Crystal & System & Functional & Remark & Result \\
\hline
CH$_{3}$C* dissociation into CH$_{3}$* and C* on the N/Ti-terminated TiN(100) surface & - & rev-vdW-DF2 & this method missed its lab check & intrinsic activation energy of the surface step, from the adsorbed reactant 1.63 eV \\
CH$_{3}$CH$_{2}$CH$_{2}$CH$_{3}$(a) → CH$_{3}$CH$_{2}$CH$_{2}$CH$_{2}$(a) + H(a) on the Si-terminated (111) face of TiSi$_{2}$, Strukturbericht C54 & - & RPBE//rev-vdW-DF2 & the reactant is unbound in this method, so this means little & intrinsic activation energy of the surface step, from the adsorbed reactant 1.79 eV \\
CH$_{2}$CH* dissociation to C$_{2}$H$_{2}$* + H* over the Ru/Si-terminated CsCl-type RuSi(110) slab & - & RPBE//rev-vdW-DF2 & - & intrinsic activation energy of the surface step, from the adsorbed reactant 0.85 eV \\
N(CH$_{3}$)$_{2}$* dissociation to CH$_{3}$NCH$_{2}$* + H* on Si-terminated RhSi(011), a MnP-type structure indexed with b < a < c & - & rev-vdW-DF2 & this method missed its lab check & intrinsic activation energy of the surface step, from the adsorbed reactant 0.82 eV \\
Al(CH$_{3}$)$_{2}$Cl* dissociation into Al(CH$_{3}$)Cl* and CH$_{3}$* on the Al/Ni-terminated NiAl(110) surface & - & r2SCAN+rVV10//rev-vdW-DF2 & the same calculation in rev-vdW-DF2 missed its lab check & intrinsic activation energy of the surface step, from the adsorbed reactant 0.26 eV; transition-state energy referenced to the vapor-phase reactant -1.02 eV \\
elementary step CN* -> C* + N* on the Rh(211) surface & - & optB88-vdW//rev-vdW-DF2 & the same calculation in rev-vdW-DF2 missed its lab check & intrinsic activation energy of the surface step, from the adsorbed reactant 1.62 eV \\
reaction CO* → C* + O* on Ni-terminated δ-Ni2Si(100) (axes b < a < c) & - & optB88-vdW//rev-vdW-DF2 & the same calculation in rev-vdW-DF2 missed its lab check; the surface itself rearranges; a much lower path may exist & intrinsic activation energy of the surface step, from the adsorbed reactant 2.23 eV; transition-state energy referenced to the vapor-phase reactant 0.45 eV \\
*SiFCH$_{3}$ → *CH$_{3}$ + *SiF on the Si-terminated (112) facet of tetragonal-phase MoSi$_{2}$ & - & r2SCAN+rVV10//rev-vdW-DF2 & the same calculation in rev-vdW-DF2 missed its lab check & intrinsic activation energy of the surface step, from the adsorbed reactant 1.17 eV \\
the reaction CH3CH2CH2* → CH3CH2CH* + H* on Al-terminated RuAl(100) & - & r2SCAN+rVV10//rev-vdW-DF2 & the same calculation in rev-vdW-DF2 missed its lab check & intrinsic activation energy of the surface step, from the adsorbed reactant 1.89 eV \\
the reaction SiCHCH2* → CH2CH* + Si* on Cu(111) & - & r2SCAN+rVV10//rev-vdW-DF2 & the same calculation in rev-vdW-DF2 missed its lab check; the saddle has no imaginary mode on a rigid slab & intrinsic activation energy of the surface step, from the adsorbed reactant 0.84 eV \\
CH$_{3}$* → CH$_{2}$* + H* step on the Si-terminated PtSi(011) slab (axes b < a < c) & - & optB88-vdW//rev-vdW-DF2 & the same calculation in rev-vdW-DF2 missed its lab check & intrinsic activation energy of the surface step, from the adsorbed reactant 1.95 eV \\
the reaction Ir(acac)(CO)2* → Ir(CO)2* + acac* on Ir(111) precovered with 1.2 acac per nm² & 1.61 nm² cell, acac: acetylacetonate & optB88-vdW//rev-vdW-DF2 & the same calculation in rev-vdW-DF2 missed its lab check on clean surfaces' barriers; the saddle has no imaginary mode on a rigid slab; DFT didn't follow the whole path & intrinsic activation energy of the surface step, from the adsorbed reactant 1.08 eV; transition-state energy referenced to the vapor-phase reactant -1.78 eV; ΔE$_{TS}$ relative to the clean surface (gas-phase reference for both) 0.01 eV \\